Compound	Symmetry	Method	Product of bulk resistivity and electron mean free path [10⁻¹⁶ Ω m²]	ρλ along the best axis [10⁻¹⁶ Ω m²]	Current spin polarization P (majority minus minority) [%]
Hf₅Al₆C₉	R3̄m	r²SCAN	30.1	20.2	0.00